Computed values

Crystal & System & Method & Remark & Result \\
\hline
vacant Ge site near the interface between a SiO₂ layer and the underlying Si₀.₇₅Ge₀.₂₅(110) held at the in-plane lattice constant of Si & 6.8 Å into the Si0.75Ge0.25 from interface 1, at a site bonded to 1 Ge + 3 Si & r²SCAN & one site in one model; one charge is only metastable; a nearby site is lower; a lower state of another sort isn't counted; not converged with the cell's size; the same calculation in HSE06 missed its lab check & +1/0 CTL relative to the Si₀.₇₅Ge₀.₂₅ VBM -0.36 eV \\
N on Si's site near the interface of pseudomorphic Si0.75Ge0.25 on Si(001) & 7.2 Å into the Si from interface 1, at a site bonded to 4 Si & TASK & one site in one model; the same calculation in HSE06 missed its lab check & 0/-1 CTL relative to the Si₀.₇₅Ge₀.₂₅ VBM 0.53 eV \\